Simulation summary

Crystal  System  Functional  Cr–O(carboxyl) Wiberg bond index  Wiberg bond order, Cr–oxo (minimum)  Highest Cr–oxo Wiberg bond order
aqueous-phase [CrO$_{3}$(C$_{2}$H$_{5}$NO$_{2}$)]  tetrahedral, singlet, ligand bound by 1 carboxyl O, protonated at amine N; ligand, in any protonation state: glycinate  ωB97M-V/SMD//B3LYP-D4 with no outer waters  0.50  1.55  1.63